Within rev-vdW-DF2, monolayer PtS2 on monolayer HfS2 (parallel, AbC BcA stacking) (stacking listed bottom to top, anions in uppercase, layers strained to a common in-plane lattice constant) (remark: not checked against measurements; sensitive to the choice of valence shells) is found to have an E − E(AbC AbC) of 29.16 meV per unit cell and a vertical distance between the nearest atomic planes of adjacent layers of 3.026 Å. monolayer SnSe2 on monolayer HfSe2 (parallel, AbC BcA stacking) (stacking listed bottom to top, anions in uppercase, layers strained to a common in-plane lattice constant) was studied in RPA@PBEsol on r2SCAN+rVV10 geometries (remark: not checked against measurements; sensitive to the layer spacing, which this method didn't relax), where its E − E(AbC AbC) equals 13.13 meV per unit cell.